First-principles data

We ran Stillinger-Weber (force field) on Cd3ZnSTe3 (R3m, No. 160) and found that its lowest optical phonon at the zone centre (negative if imaginary) is 37.86 cm⁻¹. We ran r²SCAN on Ta3Cu (Cmmm) (remark: without LO-TO splitting) and found that its highest zone-center phonon frequency is 207 cm⁻¹. When MnNiPdS6 (P312) is calculated with HSE06 (remark: not the ground state; doubtful: it includes the strain energy of another functional's geometry), the formation energy is -0.32 eV per atom. When GaSc2Al3N6 (P3m1) is calculated with r²SCAN, the hole mass (harmonic mean over directions) is 0.666 m_e, the shear modulus (Hill average) is 169.4 GPa, the Young's modulus (Hill average) is 412.7 GPa, the elastic constant C11 is 504.6 GPa and the elastic constant C12 is 135.9 GPa. We ran PBEsol on Co2RhNi3Mg6 (Immm, No. 71) (under biaxial strain of -2% in the (001) plane) and found that its density of states within about 0.4 eV of the Fermi level is 0.866 states/eV per atom, its energy relative to the unstrained cell is 8.255 meV/atom and its mean in-plane stress, positive in tension is -5.067 GPa. We ran r²SCAN on CsRb2WO3F3 (R3) and found that its elastic constant C44 is 18.09 GPa, its highest zone-centre vibration of the computed cell is 918.9 cm⁻¹, its energy of mixing from Rb3WO3F3 and Cs3WO3F3 in the R3 structure is -8.808 meV/atom, its Poisson's ratio (Hill average) is 0.327, its longitudinal speed of sound in a polycrystal is 3.297 km/s and its transverse speed of sound in a polycrystal is 1.673 km/s. We ran HSE06 on MgZrTeO6 (P312) (+2% biaxial strain in the (11-20) plane) and found that its volume is 12.4 Å³ per atom. When Ba2AuP (Fm-3m) (+1.5% biaxial strain in the (111) plane, other dimensions held) is calculated with r²SCAN, the energy relative to the unstrained cell is 3.870 meV/atom and the mean in-plane stress, positive in tension is 1.299 GPa. We ran r²SCAN on Pb2SnSeTe2 (Imm2, No. 44) and found that its formation energy is -0.47 eV per atom. When Ga2Al3As4N (R3m, No. 160) is calculated with PET-OMat-S (machine-learned potential), the volume is 20.8 Å³ per atom. When Cu3VS3Se (R3m, No. 160) is calculated with DSH, the calculated band gap is 2.60 eV. When LaAuS2 (C2/m, No. 12) is calculated with LDA, the hole mass (harmonic mean over directions) is 0.856 m_e. We ran HSE12s on In4NAs2P (R3m, No. 160) and found that its density of states within about 0.2 eV of the Fermi level is 0.053 states/eV per atom. We ran r²SCAN on Ti5In (P-62m) (-1% biaxial strain in the (0001) plane) (remark: without LO-TO splitting) and found that its highest zone-center phonon frequency is 266 cm⁻¹. We ran HSE06 on Mg2InPN4 (Pmn2_1, No. 31) (remark: doubtful) and found that its hole mass (harmonic mean over directions) is 1.397 m_e. We ran MACE-MPA-0 (machine-learned potential) on LaRhNiP2 (I-4m2, No. 119) and found that its formation energy is -1.02 eV per atom. When ZrIrAuAl (F-43m, No. 216) is calculated with r²SCAN, the formation energy is -0.67 eV per atom. We ran PBEsol on Ba2Al (I4/mmm, No. 139) and found that its density of states within about 0.2 eV of the Fermi level is 0.754 states/eV per atom, its mean Fermi velocity is 4.531 10⁵ m/s, its shear modulus (Hill average) is 11.56 GPa, its Young's modulus (Hill average) is 27.54 GPa, its elastic constant C11 is 34.84 GPa and its elastic constant C12 is 13.96 GPa. When BaTaNbO6 (Cm, No. 8) (-0.75% strain applied along the [001] axis) is calculated with PBEsol, the energy relative to the unstrained cell is 0.344 meV/atom and the uniaxial stress, positive in tension is -0.961 GPa. We ran optB88-vdW on rock-salt HfN (Fm-3m) (remark: without LO-TO splitting) and found that its highest zone-center phonon frequency is 482 cm⁻¹. We ran PET-OMat-S (machine-learned potential) on Cs2PuBrCl5 (Cm, No. 8) and found that its bulk modulus is 9 GPa. We ran r²SCAN on Ti3AlB (Pm-3m, No. 221) and found that its lowest optical phonon at the zone centre (negative if imaginary) is 208.1 cm⁻¹. When Hg5S2Te3 (I-4m2, No. 119) is calculated with WC, the calculated band gap is 0.00 eV. When Ta4Nb3 (P6/mmm) (-3.6% biaxial strain in the (0001) plane, other dimensions held) is calculated with MACE-MPA-0 (machine-learned potential), the lowest optical phonon at the zone centre (negative if imaginary) is 106.5 cm⁻¹. When RbSnScF6 (P1, No. 1) is calculated with PET-MAD-S 1.6 (machine-learned potential) (remark: doubtful), the formation energy is -3.38 eV per atom. We ran PBEsol on Mg5OTe4 (I-4m2, No. 119) (remark: doubtful) and found that its hole mass (harmonic mean over directions) is 0.561 m_e. When LuWO4 (P2/c, No. 13) (at 10 GPa) is calculated with PBEsol, the density of states within about 0.4 eV of the Fermi level is 0.444 states/eV per atom. We ran vdW-DF-cx on CuAu-ordered copper aluminum selenide (+0.8% strain applied along the [110] axis) (remark: doubtful: differences from other cells or methods may come from unequal k-meshes, smearings or other settings; without LO-TO splitting) and found that its highest zone-center phonon frequency is 372 cm⁻¹. When Tl2AgIrCl6 (P-3m1, No. 164) is calculated with r²SCAN, the formation energy is -0.91 eV per atom. When Mg4CdZnS6 (P2/m, No. 10) is calculated with r²SCAN (remark: without LO-TO splitting), the highest zone-center phonon frequency is 380 cm⁻¹. When MgTiAg4 (Cmmm) is calculated with rMS-RPBEl, the density of states within about 0.2 eV of the Fermi level is 0.437 states/eV per atom. When Zn5S2SeTe2 (Cm, No. 8) (under biaxial strain of -2% in the (001) plane) is calculated with GW (G₀W₀@r2SCAN), the calculated smallest direct gap is 2.237 eV.